the intermediate in the aqueous cleavage of the Mo-O bond of MoO2(OH)-OMoO2OH (a cluster model of MoO3) by HF, 1 further explicit water, etchant at 1 mol/L, a path on which the metal first binds the new group; at this point: with the bond whole and a new group other than water on the metal / B3LYP-D4/C-PCM / Mo–O(leaving group) distance: 1.944 Å / new Mo–F bond length: 1.914 Å / new bond–leaving group bond angle: 151 °